Calculated properties

low-density amorphous InGaZnO4 (4.75 g/cm³), O atom (neighbours Ga at 1.83 Å (which has 4 O), Zn at 1.90 Å (3 O), In at 2.10 Å (5 O); 2.88 Å from the defect) at an O vacancy (charge +2; the missing O was bonded to 2 Ga and 1 Zn; nearest metals Ga at 2.5 Å, Ga at 2.9 Å, Zn at 3.0 Å, Ga at 3.6 Å and In at 3.8 Å)
functional: HSE06 ΔSCF on r²SCAN geometries
remark: not checked against measurements; a learned potential made the glass; without the cell's charged background, about 0.2 eV higher per unit of positive charge
XPS chemical shift ΔEb of the O 1s level relative to its mean in the defect-free film: 0.74 eV